First-principles data

formula	symmetry	case	functional	density of states within about 0.4 eV of the Fermi level [states/eV per atom]
tetragonal YNi₄As₂	#136	-	DFT (r2SCAN)	0.732
hexagonal ordered Sr₀.₅Ca₀.₅Ni₂Sn	#187	neutral calcium vacancy, calculated in a cell of 32 atoms	rev-vdW-DF2	0.690
MgZrGa2	P4/mmm	neutral N interstitial, 32-atom cell	DFT-PBEsol	0.343
trigonal Ti₅NbC₂N₄	#156	-	DFT-PBEsol	0.336
monoclinic ordered Sn₀.₅Ge₀.₄Si₀.₁	#8	antimony dopant on a tin site (site 5 of 5), doped with 4% antimony	hybrid DFT (HSE06)	0.127
tetragonal TiPd₁₂Sn₃	#123	neutral tin-on-palladium antisite defect (site 5 of 5), calculated in a cell of 32 atoms	DFT (r2SCAN)	0.377
monoclinic CaLa₂CSn	#10	indium dopant on a tin site, 1 out of 6	DFT-PBEsol	0.509
BaZnSn2	C2/c	Cu substituting for Zn, 1 in 8	hybrid DFT (HSE06)	0.248
trigonal Y₃IrPd₂Al₃	#157	neutral yttrium-on-aluminum antisite defect, calculated in a cell of 27 atoms	rev-vdW-DF2	0.693
hexagonal MgYZn₄	#191	neutral yttrium vacancy, calculated in a cell of 36 atoms	DFT (r2SCAN)	0.436
BaMgPdAl	R3m	Ga substituting for Al, 1 in 8	DFT-PBEsol	0.754
orthorhombic Pd₅CuSn₂	#55	neutral palladium vacancy (site 3 of 3), calculated in a cell of 32 atoms	vdW-DF3-opt1	0.379